When a rhombohedral TiMg2B4(0001) slab (space group R-3m, No. 166) is calculated with r2SCAN, the work function Φ is 4.31 eV.
When a hexagonal ThB2(10-11) slab (space group P6/mmm, No. 191) is calculated with r2SCAN, the work function Φ is 3.01 eV.